| Compound | Space group | System | Functional | Remark | Result | experiment |
|---|---|---|---|---|---|---|
| SnF2 | P41212 | +1.6% uniaxial strain along [100] | PBE | - | theoretical density 4.316 g cm⁻³; distance from Sn to its farthest first-shell neighbor 2.371 Å; average lateral strain -0.528 % | unstrained SnF2 (C2/c): density = 4.85 g/cm³ (293 K) |
| Sn3Si3N8 | P-6 | - | r2SCAN | - | theoretical density 4.989 g cm⁻³; average nearest-neighbor distance 1.817 Å; a-axis lattice constant 8.217 Å; c-axis length 3.145 Å; ⟨d⟩ from the Sn site to its 4 NNs 2.018 Å | - |
| AlWN2 | P63/mmc | - | PBEsol | - | theoretical density 10.68 g cm⁻³; average nearest-neighbor distance 2.066 Å; a-axis lattice constant 2.826 Å; c-axis length 10.75 Å; ⟨d⟩ from the Al site to its 6 NNs 2.014 Å | - |
| Sr2HfSnO6 | Fm-3m | - | PBEsol | - | theoretical density 6.942 g cm⁻³; average nearest-neighbor distance 2.207 Å; a-axis lattice constant 8.163 Å; ⟨d⟩ from the Hf site to its 6 NNs 2.044 Å | - |
| Ba2ZrPbO6 | P4/mmm | - | PBE | - | theoretical density 7.066 g cm⁻³; average nearest-neighbor distance 2.298 Å; a-axis lattice constant 4.290 Å; c-axis length 8.541 Å; ⟨d⟩ from the Pb site to its 6 NNs 2.162 Å | - |
| SrPbTi2O6 | P4/mmm | P4/mmm order with 33% unlike pairs | PBEsol | doubtful: the cell's symmetry or starting geometry may have kept it from a lower structure | theoretical density 6.751 g cm⁻³; average nearest-neighbor distance 2.113 Å | - |
| Fe2MnPd3Ni2 | Pmmm | - | LDA | not the ground state | theoretical density 10.42 g cm⁻³; average nearest-neighbor distance 2.518 Å; a-axis lattice constant 3.583 Å; lattice parameter b 3.697 Å; c-axis length 7.259 Å; ⟨d⟩ from the Mn site to its 12 NNs 2.538 Å | - |
| VWCrN3 | P3m1 | - | r2SCAN | doubtful: the cells may be in different spin or electronic states, so their differences needn't come from the stated change | theoretical density 10.07 g cm⁻³; average nearest-neighbor distance 2.083 Å; a-axis lattice constant 2.788 Å; c-axis length 8.050 Å | - |
| Li2TaAsO6 | P4/m | - | PBE | - | theoretical density 5.747 g cm⁻³; average nearest-neighbor distance 1.974 Å; a-axis lattice constant 5.224 Å; c-axis length 3.872 Å; ⟨d⟩ from the As site to its 6 NNs 1.874 Å | - |
| CsTlH2 | R-3m | - | PBEsol | - | theoretical density 6.602 g cm⁻³; average nearest-neighbor distance 2.696 Å; a-axis lattice constant 4.117 Å; c-axis length 17.44 Å; ⟨d⟩ from the Tl site to its 6 NNs 2.578 Å | - |
| Rb4CdAsP | R3m | - | r2SCAN | - | theoretical density 3.173 g cm⁻³; average nearest-neighbor distance 3.039 Å; a-axis lattice constant 6.009 Å; c-axis length 28.13 Å; mean first-shell distance at the Rb site 3.839 Å | - |
| Mg4SnO5 | R-3m | - | PBE | - | theoretical density 4.518 g cm⁻³; average nearest-neighbor distance 2.180 Å; a-axis lattice constant 3.087 Å; c-axis length 39.53 Å; ⟨d⟩ from the Sn site to its 6 NNs 2.518 Å | - |